Computed values

Within hybrid DFT (HSE06), Au₂Cu (001) (space group #139) (t_film = 17.2 Å) (remark: doubtful: it includes the strain energy of another functional's geometry) is found to have an E_surf of 0.75 J m-2. Mo₂CoB₂ (100) (space group #71) (t_film = 9.4 Å) was studied in hybrid DFT (HSE06) (remark: doubtful: it includes the strain energy of another functional's geometry), where its E_surf equals 4.25 J m-2.